{"compound": "otherwise H-terminated GaN(0001)", "system": "reaction H2(g) + C2H5* → H* + C2H6(g) (exchange with a surface group; the molecule's H atom bonds to the surface group's C atom, and the rest of the molecule stays on the surface) at a surface Ga atom, θ_H = 0.75 ML, neighbouring Ga site occupied by H, cell area 1.05 nm²", "method": "transition-state theory on RPBE//r2SCAN+rVV10", "remark": "not checked against measurements", "lg(r/s⁻¹) per free surface site, gas → TS, 1 Torr, 700 °C": -1.6, "lg(r/s⁻¹) per free surface site, gas → TS, 1 Torr, 900 °C": -0.7, "lg(r/s⁻¹) per free surface site, gas → TS, 1 Torr, 1100 °C": 0.0}